DFT results

Y2AlF9 (space group P-3m1)
functional: DFT (r2SCAN)
elastic shear modulus: 37.5 GPa
modulus of elasticity: 98.9 GPa
Poisson ratio: 0.32
density: 3.03 g/cm³
K: 90.6 GPa
universal anisotropy: 5.8